We ran a mean-field microkinetic model on optB88-vdW//rev-vdW-DF2 (worse than guessing on published processes) on thermal atomic layer deposition of NiAl on the Al/Ni-terminated NiAl(110) surface with sequential pulses of allyl(cyclopentadienyl)nickel and Al(CH3)3 (doses: 10 Pa for 2 s then 100 Pa for 10 s, with 5 s purges) (remark: this model missed its lab check; the model has no sink for the precursor's carbon, so any that stays limits growth; no growth of NiAl, with solid C favoured; that may be false, as this functional puts deposition too far uphill) and found that its net per-cycle Al growth at 200 °C is 0.00 atoms/nm² and its net per-cycle Ni growth at 200 °C is 0.00 atoms/nm².
We ran a mean-field microkinetic model on RPBE//rev-vdW-DF2 (worse than guessing on published processes) on thermal ALD of CuAl2 on Al/Cu-terminated θ-CuAl2(101) from Cu(P(CH3)3)Cp, then AlCl3, then H2 (doses: 10 Pa for 2 s then 100 Pa for 10 s then 100 Pa for 10 s, with 5 s purges) (remark: this model missed its lab check; the precursor already loosens a ligand as it lands; the model has no sink for the precursor's carbon, so any that stays limits growth; saturation is unsure, as dense layers rebuild the surface; no growth of CuAl2, with solid C favoured; that may be false, as this functional puts deposition too far uphill) and found that its net per-cycle Al growth at 100 °C is 0.00 atoms/nm², its net per-cycle Cu growth at 100 °C is 0.016 atoms/nm², its net per-cycle Al growth at 200 °C is 0.00 atoms/nm² and its net per-cycle Cu growth at 200 °C is 0.0065 atoms/nm².